Within r²SCAN, a (001)-oriented α-ZrSi surface [Pnma] (7.9 Å film) is found to have a mean NN distance of 2.564 angstrom, a film thickness measured between the outermost atomic centers of 6.786 angstrom and a separation of the closest pair of atoms of 2.409 angstrom.

Within PET-OMAD-S+D3(BJ) (machine-learned potential), rhombohedral Sb<sub>2</sub>Se<sub>2</sub>Te [R3m] is found to have an E<sub>f</sub> of -0.2 eV/atom.

Within PBE0@PBE, a (001)-oriented monoclinic YNbO<sub>4</sub> surface [P2/c] (10.5 Å film) is found to have an electron affinity χ of 2.5 eV.

A neutral silicon vacancy (VSi) (next to 3 Ge, 5 Mo and 2 Si) in orthorhombic Mo<sub>3</sub>GeSi<sub>5</sub> [Fmm2] (27-atom cell) was studied in GGA-PBEsol, where its N(E) within ~0.4 eV of E<sub>F</sub> equals 0.405 states/eV per atom.

Within WC, a film with its surfaces parallel to the (110) planes of ScNbGa<sub>2</sub> (about 8 Å thick, with Hf for the outermost Nb) is found to have a N(E) within ~0.2 eV of E<sub>F</sub> of 0.780 states/eV per atom.

Within GGA-PBE, cubic ordered SrSe<sub>0.25</sub>S<sub>0.75</sub> [Pm-3m] is found to have an electron effective mass m* of 0.41 m₀.

tetragonal SnSi<sub>2</sub>Ge<sub>3</sub> [I-4m2] was studied in DFT-LDA (remark: doubtful: it includes the strain energy of another functional's geometry), where its E<sub>f</sub> equals 0.1 eV/atom.

a (010)-oriented monoclinic SnGe<sub>2</sub>Te<sub>3</sub> surface [Cm] (4.2 Å film) was studied in GGA-PBEsol, where its surface energy equals 0.3 J/m^2.